Simulation summary

LuWO4 (P2/c)
functional: r2SCAN+U, with HSE06's ε∞
static dielectric constant: 18

ZnIn2SnO6 (Ibca)
functional: r2SCANh
static dielectric constant: 11

ZrGe7O16 (Immm)
functional: DFT-HSE06
static dielectric constant: 25

CaNdAlO4 (I4mm)
functional: DFT-HSE06
static dielectric constant: 20
experiment: CaNdAlO4 (K2NiF4 type, I4/mmm): static permittivity = 20 (at 1 MHz)